DFT results

r2SCAN meta-GGA gives Ar-doped Σ13 (320)[001] symmetric tilt grain boundary in fcc Cu (one solute atom per 0.69 nm²) (remark: only its sign was checked against measurements) a Rice-Wang change in the work of separation per solute atom (negative if embrittling) (solute at its most stable site on either fracture surface) of -4.44 eV and a change in the work of separation per area (solute at its most stable site on either fracture surface) of -1.03 J/m².
r2SCAN meta-GGA predicts that tin solute at the Σ7 CSL symmetric tilt boundary (321)[-111] in fcc rhodium (one solute atom per 0.81 nm²) (remark: only its sign was checked against measurements; the host has moments that may be an artifact) has a Rice-Wang change in the work of separation per solute atom (negative if embrittling) (solute at its most stable site on either fracture surface) of -1.56 eV and a change in the work of separation per area (solute at its most stable site on either fracture surface) of -0.31 J/m².